Calculated properties

- Sr2HfSnO6 (P21/c): DFT-r2SCAN m_h at 10° to the (001) plane normal 3.0 m_0, effective mass of holes at 10° to the a-axis 3.1 m_0, effective hole mass parallel to b 3.2 m_0
- Ca2ScMgO (P4/mmm): DFT-r2SCAN 450 nm reflectance 36 %, 550 nm reflectance 43 %, 633 nm reflectance 44 %, 650 nm reflectance 45 %
- Sc3Co2 (C2/m): DFT-r2SCAN number of 3d electrons per scandium atom in filled states 1.9, occupied Sc 3d band center relative to the Fermi level -1.61 eV, number of 3d electrons per cobalt atom in filled states 8.0, occupied Co 3d band center relative to the Fermi level -1.80 eV
- CeAmZr2O7 (Imma): r2SCAN+U shifted to the HSE06 gap refractive index n_a at 589 nm 2.14, n_b(589 nm) 2.14, n (E ∥ c, λ = 589 nm) 2.15
- Sr5YS6 (C2/m): r2SCAN+rVV10 interband ε_2 at 0.5 eV 1.5, interband ε_2 at 0.75 eV 0.37, interband ε_2 at 1 eV 0.12, interband ε_2 at 1.25 eV 0.05, interband ε_2 at 1.5 eV 0.14, interband ε_2 at 2 eV 0.16
- ScNb3(PO4)6 (R3): DFT-r2SCAN shear modulus μ 41.0 GPa, Young's modulus 102 GPa, Poisson's ratio σ 0.24, ρ 3.03 g cm⁻³, hydrostatic bulk modulus 61.2 GPa, universal anisotropy index A^U 1.6
- In2PaCl6 (P2_1/c): r2SCAN+rVV10 main component V_zz of the EFG tensor at In -1.34 ×10²¹ V/m², indium electric field gradient (EFG) asymmetry parameter 0.45, In quadrupolar coupling magnitude 25.0 MHz, maximum indium nuclear quadrupole resonance (NQR) frequency 4.10 MHz
- Ti3RuO8 (Immm): DFT-HSE06 CBM effective mass 1.00 m_0
- CrAt2 (C2/m): DFT-HSE06 computed electronic band gap 1.93 eV
- RbLiHgF6 (P312): DFT-HSE06 computed direct gap E_g^dir 3.14 eV, computed band-gap energy (incl. SOC) 2.39 eV
- Pb2CdPuO6 (C2/m): DFT-r2SCAN electron effective mass m_e* along the c direction 5.7 m_0, electron effective mass m* parallel to the reciprocal axis a* 30 m_0, effective mass of electrons along the crystallographic b axis 47 m_0
- La3CBr5 (C2/c): r2SCAN+rVV10 centroid of the occupied Br 4p PDOS (E_VBM = 0) -3.32 eV
- Sr2CaPbBr8 (P2/m): r2SCAN+SOC energy separation of the spin-split valence bands 0.00 meV, valence-band spin-splitting coefficient α 0.00 eV Å, SOC-induced conduction-band spin splitting 0.00 meV, conduction-band spin-splitting coefficient α 0.00 eV Å
- MgCu2Ga3 (Immm): DFT-r2SCAN interband ε_2 at 3 eV 13, interband ε_2 at 5 eV 5.0
- Gd3NiAlS7 (P63): DFT-r2SCAN Ni quadrupolar coupling magnitude 4.88 MHz, maximum nickel nuclear quadrupole resonance (NQR) frequency 2.44 MHz, main component V_zz of the EFG tensor at Al -0.167 ×10²¹ V/m², aluminum electric field gradient (EFG) asymmetry parameter 0.02, Al quadrupolar coupling magnitude 0.593 MHz, maximum aluminum nuclear quadrupole resonance (NQR) frequency 0.178 MHz
- La2Rh3PdIn2 (P3m1): DFT-r2SCAN ratio of absorption cross-section to particle volume for a small sphere suspended in water at wavelengths of 400 to 700 nm 18 μm²/μm³, ratio of absorption cross-section to particle volume for a small sphere suspended in water at wavelengths of 700 to 1350 nm 6.0 μm²/μm³